Calculated properties

* layer of atomic F on the Si-terminated hexagonal MoSi2(10-11) surface, F at a coverage of 5.6 × 10¹⁸ atoms m⁻²: RPBE on rescaled rev-vdW-DF2 geometries (remark: the same calculation in rev-vdW-DF2 missed its lab check on pure metals) mean E_ads per F from HF(g) with release of ½ H2(g), negative for exothermic adsorption -1.02 eV
* F-atom adlayer on Ti5Si3(0001) (Si/Ti-terminated), F at a coverage of 10.4 × 10¹⁸ atoms m⁻²: RPBE on rescaled rev-vdW-DF2 geometries (remark: the same calculation in rev-vdW-DF2 missed its lab check on pure metals; metastable, as a structure with one of the layer's atoms under the surface lies lower) mean E_ads per F from HF(g) with release of ½ H2(g), negative for exothermic adsorption -1.15 eV
* a layer of atomic F on the Sc-terminated ScSi(010) surface, axes c < a < b, 10.3 F atoms/nm²: rev-vdW-DF2 (remark: this method missed its lab check on pure metals) mean E_ads per F from HF(g) with release of ½ H2(g), negative for exothermic adsorption -2.05 eV
* a layer of atomic F on the Si-terminated TaSi2(10-12) surface, 4.9 F atoms/nm²: BEEF-vdW on rescaled rev-vdW-DF2 geometries (remark: the same calculation in rev-vdW-DF2 missed its lab check on pure metals) mean E_ads per F from HF(g) with release of ½ H2(g), negative for exothermic adsorption -1.23 eV